Calculated properties

compound  symmetry  theory  net magnetic moment [μB per atom]
CaFeOS  Cmcm  GGA-PBE  1.00
Zr2VRu3Si3  Amm2, No. 38  optB88-vdW  0.10